DFT results

[LDA] (010) Sc₄AlInN₆ surface (C2/m), t_film = 4.7 Å: electron work function = 3.58 eV
[r2SCAN] GeSiCSn (Pm): average DOS within approximately ±0.4 eV of the Fermi level = 0.080 states/eV per atom
[PBEsol] (11-20) MnPdTe₂ surface (P-3m1), t_film = 4.1 Å: net magnetization = 0.77 μB/atom
[PBEsol] EuS (Fm-3m), (001) surface, 8.6 Å film (remark: doubtful): average DOS within approximately ±0.2 eV of the Fermi level = 0.826 states/eV per atom, spin polarization around the Fermi energy = 84.40 %
[PBE] (100) In₂AlSb₂As surface (Imm2), t_film = 6.6 Å: ionization potential (IP) = 4.66 eV
[PET-MAD-S 1.6 (machine-learned potential)] PtNiSi2 (P4mm), (110) surface, 4.6 Å film: surface energy γ = 0.85 J m⁻²
[LDA] InGaSe2 (R3m), sheet, 2 layers: calculated minimum direct energy gap = 0.925 eV
[PBEsol] PbGe₃O₈ (Immm), neutral missing Ge atom (v_Ge) (site 1 of 2), 24-site supercell, all Δμ = 0 relative to the elemental phases: formation energy = 10.96 eV
[r2SCAN] DyNiSb (F-43m) (remark: doubtful): average DOS within approximately ±0.4 eV of the Fermi level = 1.407 states/eV per atom, spin polarization around the Fermi energy = -89.60 %
[PW91] (100) D0a MoNi₃ surface, t_film = 4.2 Å: average DOS within approximately ±0.2 eV of the Fermi level = 0.900 states/eV per atom
[HSEsol] KO₃Br (R3m): calculated minimum direct energy gap = 4.968 eV
[LAK] ZrNbC₂ (R-3m), neutral missing Zr atom (v_Zr), 28 atoms/cell: average DOS within approximately ±0.4 eV of the Fermi level = 0.217 states/eV per atom
[vdW-DF-cx] (11-20) BaGeF₆ surface (R-3m), t_film = 7.5 Å: ionization potential (IP) = 9.18 eV
[LDA] PtSeTe (P3m1): average DOS within approximately ±0.4 eV of the Fermi level = 0.339 states/eV per atom
[PBE] (10-10) dhcp Cu surface, t_film = 4.5 Å: mean nearest-neighbor separation = 2.509 Å, slab thickness between the outermost nuclei = 3.220 Å, minimum distance between any two atoms = 2.502 Å
[PBE] Mg₄Cd₂SSe₂Te₃ (Cm): average electron effective mass = 0.18 m₀
[LDA] MnS (I-4m2), substitutional Bi on the Mn site (Bi_Mn), 1 out of 16: calculated widest DOS gap near the Fermi level EF = 0.773 eV, calculated ε(lowest unoccupied) − ε(highest occupied) = 0.000 eV
[r2SCAN] Cd₃Hg₃STe₅ (Cm), neutral missing Te atom (v_Te) (site 3 of 5), 36 atoms/cell: average displacement of first-nearest-neighbor atoms away from the defect site = -0.188 Å, maximum host-atom displacement = 1.830 Å
[AM05] Zn₃Al₅ (P2/m): average DOS within approximately ±0.4 eV of the Fermi level = 0.321 states/eV per atom
[PBEsol] (100) Ba₂PbAs₂ surface (Cmc2₁), t_film = 6.7 Å: mean nearest-neighbor separation = 2.931 Å, slab thickness between the outermost nuclei = 5.730 Å, minimum distance between any two atoms = 2.711 Å
[SevenNet-l3i5 (machine-learned potential)] (110) WGeSi surface (I4mm), t_film = 11.6 Å: surface energy γ = 1.59 J m⁻²
[PBE+D3(BJ)] LiAuI4 (P21/c), sheet, 2 layers: CBM depth below vacuum = 5.33 eV
[PBE] (11-20) CaGeSi surface (R3m), t_film = 5.9 Å: average DOS within approximately ±0.2 eV of the Fermi level = 0.758 states/eV per atom
[HSEsol] ordered Mg₀.₅Cd₀.₅Se₀.₇₅Te₀.₂₅ (P3m1), neutral missing Cd atom (v_Cd) (next to 4 Se), 32 atoms/cell (remark: doubtful: the moment doesn't fit the electron count, so bands are partly filled on this k-mesh): calculated widest DOS gap near the Fermi level EF = 1.469 eV, calculated ε(lowest unoccupied) − ε(highest occupied) = 0.000 eV, cell spin magnetic moment = 1 μ_B, maximum site-projected spin moment = 0.253 μ_B